DFT results

Task: estimate the PET-OMat-S (machine-learned potential) result for the (001) Ni₈Ga₂Sb surface (#12) (5.5 Å film).
Answer: surface formation energy 1.91 J m-2

Q: What does TM give for a neutral Zr vacancy (site 1 of 2) in Zr6C5O (C2/m) (36-atom cell)?
A: The density of electronic states g(E) within roughly 0.4 eV on either side of the Fermi level is 0.214 states/eV per atom.

Q: What does GGA-PBEsol give for Se_Te in Y₁₀In₃Te₃ (#189) (1 in 6)?
A: The ΔE_sub is -0.30 eV.

Task: estimate the BLYP result for YAsO (#44).
Answer: density of electronic states g(E) within roughly 0.2 eV on either side of the Fermi level 0.177 states/eV per atom

Q: What does PBEsol+DMFT give for Pb_Cr in MgCr₃VS₈ (#160) (1 in 6)?
A: The highest long-lived on-site d-electron moment in the paramagnetic (PM) phase is 3.089 μ_B and the largest instantaneous d-electron local moment is 3.319 μ_B.

Task: estimate the HSE12 result for a thin film exposing the (112̄0) face of Rh₂CoAl (about 8 Å thick, with Pt for the outermost Al) (remark: doubtful).
Answer: work function φ 4.50 eV

Q: What does MACE-MPA-0 (machine-learned potential) give for Sc₂Hf₂N₃ (#12)?
A: The average volume per atom is 13.3 Å³/atom.

Task: estimate the r²SCAN result for the (010) Ti₂V₂C₃ surface (#12) (6.0 Å film).
Answer: density of electronic states g(E) within roughly 0.2 eV on either side of the Fermi level 0.540 states/eV per atom, spin polarization P close to the Fermi level 33.08 % and largest local spin magnetic moment μ_spin 1.185 μ_B

Task: estimate the r²SCAN result for Al_Mn⁰ in MnFe₂Al (#216) (32-atom cell) (remark: doubtful: the cell may not be fully relaxed).
Answer: M_tot per cell 18.34 μ_B and largest local spin magnetic moment μ_spin 3.272 μ_B

Task: estimate the GGA-PBEsol result for H_O (6-fold site) in Ca₆SnO₈ (#225) (1 in 16).
Answer: ΔE_sub 6.29 eV

Task: estimate the GGA-PBEsol result for Ga_Si (site 2 of 3) in Si₇CGe₆ (#146) (1 in 14).
Answer: ΔE_sub 0.34 eV

Task: estimate the HSE result for Pd_Ir (4-fold site) in Mg₂MnIr₅B₂ (#127) (1 in 20) (remark: not the ground state).
Answer: ΔE_sub 0.29 eV

Q: What does HSE give for Ir₇Al (#71)?
A: The calculated band gap Eg is 0.00 eV.

Q: What does HSE give for Be3CuS4 (P-43m)?
A: The calculated band gap Eg is 0.00 eV.

Q: What does HSE give for CsRbMgFeH₆ (#156)?
A: The elastic Debye temperature θD is 272.0 K.

Task: estimate the r²SCAN result for Ca_Na in RbNa₂AuO₂ (#58) (1 in 16).
Answer: unit cell dimension a 5.623 angstrom, length of lattice vector b 10.02 angstrom, unit-cell parameter c 4.040 angstrom, doped-site bond distance d_avg, averaged over the 3 nearest neighbours 2.227 angstrom and volume change per atom 0.986 %

Q: What does PET-OMat-S (machine-learned potential) give for La₂Cu₃Al (#194)?
A: The average volume per atom is 19.6 Å³/atom.

Task: estimate the BEEF-vdW result for the (101̄0) 2H-copper(I) aluminate surface (#194) (12.3 Å film).
Answer: ionization potential 5.09 eV

Task: estimate the v2-sregTM result for Sb_As in SrRh₆GeAs₃ (#187) (1 in 9).
Answer: density of electronic states g(E) within roughly 0.4 eV on either side of the Fermi level 0.470 states/eV per atom

Task: estimate the r²SCAN result for the (001) surface of AgSbS2 (P2/c) (16.2 Å film).
Answer: ionization potential 5.05 eV

Task: estimate the SG4 result for the (101̄1) Sc₆BiO₁₂ surface (#148) (11.9 Å film) (remark: doubtful: it includes the strain energy of another functional's geometry).
Answer: surface formation energy 1.22 J m-2

Task: estimate the GGA-PBEsol result for the (010) CuGaSTe surface (#9) (4.0 Å film).
Answer: calculated band gap Eg 1.70 eV

Task: estimate the r²SCAN result for Cd_Tl (site 1 of 2) in ScTl₂SbTe₄ (#10) (1 in 8).
Answer: ΔE_sub 0.73 eV

Q: What does LDA give for TiVNi₂Si₂Ge₂ (#69) (remark: doubtful: it includes the strain energy of another functional's geometry)?
A: The E_form is -0.37 eV atom⁻¹.

Q: What does r2SCAN+D3(BJ) give for the (001) LiTiSi₂O₆ surface (#15) (7.4 Å film)?
A: The net magnetic moment μ is 0.10 μ_B/atom.

Q: What does SOGGA give for Zr_Mo in molybdenum monophosphide (#156) (1 in 18)?
A: The density of electronic states g(E) within roughly 0.4 eV on either side of the Fermi level is 0.435 states/eV per atom.

Q: What does HSE03+SOC give for Sb_In⁰ (next to 4 Sb) in In₃Al₄As₄Sb₃ (#1) (42-atom cell) (remark: doubtful: the k-points may have missed a band edge, or a crossing of bands)?
A: The calculated widest band gap in the vicinity of the Fermi level is 0.293 eV and the calculated highest occupied to lowest unoccupied eigenvalue gap is 0.293 eV.

Task: estimate the r²SCAN result for the (001) EuIrSn₂ surface (#63) (3.7 Å film).
Answer: work function φ 4.21 eV

Task: estimate the GGA-PBEsol result for the (11-20) surface of CdSnAsSb (R3m) (4.4 Å film).
Answer: ionization potential 5.01 eV

Task: estimate the r²SCAN result for the (112̄0) NaBC surface (#194) (8.4 Å film).
Answer: ionization potential 3.16 eV

Task: estimate the BEEF-vdW result for Au_Ni (site 6 of 6) in Ni₆Cu₇Al (#38) (16.7% Au).
Answer: density of electronic states g(E) within roughly 0.4 eV on either side of the Fermi level 0.844 states/eV per atom and largest local spin magnetic moment μ_spin 0.000 μ_B

Task: estimate the r2SCAN+SOC result for Hf_Rh⁰ in Ti2Ni-type Hf₂Rh (24-atom cell, Rh-rich) (remark: doubtful: it includes the strain energy of another functional's geometry).
Answer: formation energy E_f 3.08 eV